Computed values

Compound; Space group; Theory; Remark; Electron effective mass [m_e]
TiSi2O6; C222, #21; PBE; doubtful; 3.41